First-principles data

| Crystal | Symmetry | Theory | 450 nm reflectance [%] | 550 nm reflectance [%] | 633 nm reflectance [%] | 650 nm reflectance [%] |
|---|---|---|---|---|---|---|
| RbCoH₃ | P6₃/mmc, #194 | r2SCAN | 8 | 10 | 17 | 19 |
| CeRhPbH2 | P63/mmc | r2SCAN | 40 | 31 | 32 | 33 |
| Ti₄SnC₂S | P-6m2, #187 | r2SCAN | 44 | 49 | 51 | 51 |
| FeGaAl | Pmmm | r2SCAN | 39 | 47 | 50 | 50 |